1. h-BN, C_N–Si_B center, at the measured lattice, charge +1, spin 1/2, about Cs symmetry, nucleus: N with 2 B at 1.44 to 1.45 Å and 1 Si at 1.67 Å, 2.76 Å from the atom with the most spin, mean of 2 alike: HSE06 hybrid DFT isotropic ¹⁴N hyperfine coupling a 1.92 MHz, axial ¹⁴N hyperfine coupling b (A∥ = a + 2b) 1.09 MHz, quadrupole coupling eQVzz/h of ¹⁴N -1.32 MHz, field-gradient asymmetry η 0.24, net spin on the atom (in its Voronoi cell) 0.016 electrons, net s spin on the atom (in its PAW sphere) 0.001 electrons
2. 2H-AlN, Y_Al–Vac_Al center, charge 0, spin 3/2, about Cs symmetry, nucleus: N with 2 Al at 1.82 Å and 1 Y at 2.16 Å, 3.29 Å from the atom with the most spin: PBEsol on HSE06 geometries isotropic ¹⁴N hyperfine coupling a 6.11 MHz, axial ¹⁴N hyperfine coupling b (A∥ = a + 2b) 9.39 MHz, quadrupole coupling eQVzz/h of ¹⁴N 5.16 MHz, net spin on the atom (in its Voronoi cell) 0.646 electrons